Fe$_{3}$Cu [Pm-3m, #221] was studied in PET-OMat-S (machine-learned potential), where its formation energy equals 0.12 eV per atom. Within HSE, Mn$_{3}$Ir$_{13}$ [Amm2, #38] (remark: not the ground state; doubtful) is found to have a formation energy of -0.12 eV per atom.